With r2SCAN+rVV10, we obtain for C4H22Cl3NdO10 (space group P-1) a Pugh ratio (K/G) of 2.50, a v_l of 4.47 km s⁻¹, a S-wave velocity V_S of 2.28 km s⁻¹, an average sound velocity of 2.56 km s⁻¹, a Θ_D of 363 K and a minimum lattice thermal conductivity of 1.1 W/mK.

Calculations on Al4La3Si6 (space group P-3m1) with r2SCAN meta-GGA (remark: metallic, and in good metals electrons carry most of the heat) yield a Pugh ratio (K/G) of 1.83, a v_l of 5.77 km s⁻¹, a S-wave velocity V_S of 3.25 km s⁻¹, an average sound velocity of 3.61 km s⁻¹, a Θ_D of 385 K and a minimum lattice thermal conductivity of 0.88 W/mK.

Calculations on Mn2CoS4 (space group Fd-3m) with r2SCAN meta-GGA (remark: metallic, and in good metals electrons carry most of the heat) yield a Pugh ratio (K/G) of 2.24, a v_l of 5.42 km s⁻¹, a S-wave velocity V_S of 2.87 km s⁻¹, an average sound velocity of 3.20 km s⁻¹, a Θ_D of 368 K and a minimum lattice thermal conductivity of 0.93 W/mK.

With r2SCAN meta-GGA, we obtain for Mo2RhB2 (space group Immm) (remark: metallic, and in good metals electrons carry most of the heat) a Pugh ratio (K/G) of 1.85, a v_l of 7.52 km s⁻¹, a S-wave velocity V_S of 4.22 km s⁻¹, an average sound velocity of 4.69 km s⁻¹, a Θ_D of 626 K and a minimum lattice thermal conductivity of 1.8 W/mK.

Calculations on Zn4MgLa5 (space group P4/mmm) with r2SCAN meta-GGA (remark: metallic, and in good metals electrons carry most of the heat) yield a Pugh ratio (K/G) of 1.85, a v_l of 3.61 km s⁻¹, a S-wave velocity V_S of 2.02 km s⁻¹, an average sound velocity of 2.25 km s⁻¹, a Θ_D of 222 K and a minimum lattice thermal conductivity of 0.47 W/mK.

Calculations on RhPd2Te4 (space group C2/m) with r2SCAN meta-GGA (remark: metallic, and in good metals electrons carry most of the heat) yield a Pugh ratio (K/G) of 3.14, a v_l of 3.88 km s⁻¹, a S-wave velocity V_S of 1.84 km s⁻¹, an average sound velocity of 2.07 km s⁻¹, a Θ_D of 217 K and a minimum lattice thermal conductivity of 0.52 W/mK.

Calculations on Cd6Ba11Sb12 (space group C2/m) with r2SCAN+rVV10 yield a Pugh ratio (K/G) of 1.53, a v_l of 3.35 km s⁻¹, a S-wave velocity V_S of 1.98 km s⁻¹, an average sound velocity of 2.20 km s⁻¹, a Θ_D of 198 K and a minimum lattice thermal conductivity of 0.37 W/mK.

Calculations on NiAs-type zirconium monotelluride with r2SCAN meta-GGA (remark: metallic, and in good metals electrons carry most of the heat) yield a Pugh ratio (K/G) of 1.75, a v_l of 4.82 km s⁻¹, a S-wave velocity V_S of 2.75 km s⁻¹, an average sound velocity of 3.05 km s⁻¹, a Θ_D of 314 K and a minimum lattice thermal conductivity of 0.69 W/mK.

Calculations on Zn2CuPtBa4 (space group P-6m2) with r2SCAN+rVV10 (remark: metallic, and in good metals electrons carry most of the heat) yield a Pugh ratio (K/G) of 3.03, a v_l of 1.97 km s⁻¹, a S-wave velocity V_S of 0.94 km s⁻¹, an average sound velocity of 1.06 km s⁻¹, a Θ_D of 95 K and a minimum lattice thermal conductivity of 0.19 W/mK.

With r2SCAN meta-GGA, we obtain for Au2Al2Se3S (space group C2) a Pugh ratio (K/G) of 2.12, a v_l of 2.91 km s⁻¹, a S-wave velocity V_S of 1.57 km s⁻¹, an average sound velocity of 1.75 km s⁻¹, a Θ_D of 182 K and a minimum lattice thermal conductivity of 0.41 W/mK.

With r2SCAN meta-GGA, we obtain for CuIrNi6 (space group P4/mmm) (remark: metallic, and in good metals electrons carry most of the heat) a Pugh ratio (K/G) of 2.16, a v_l of 5.63 km s⁻¹, a S-wave velocity V_S of 3.01 km s⁻¹, an average sound velocity of 3.36 km s⁻¹, a Θ_D of 447 K and a minimum lattice thermal conductivity of 1.3 W/mK.

Calculations on AlSr2SbO6 (space group Fm-3m) with r2SCAN meta-GGA yield a Pugh ratio (K/G) of 1.50, a v_l of 7.50 km s⁻¹, a S-wave velocity V_S of 4.46 km s⁻¹, an average sound velocity of 4.93 km s⁻¹, a Θ_D of 646 K and a minimum lattice thermal conductivity of 1.8 W/mK.